Formula	Space group	Theory	Remark	Enthalpy of mixing ΔH_mix from the Cc end members AsOF and POF [meV atom⁻¹]
AsPO2F2	P1	rVV10	doubtful: the cell and its end members may not have kept one structure	-16.80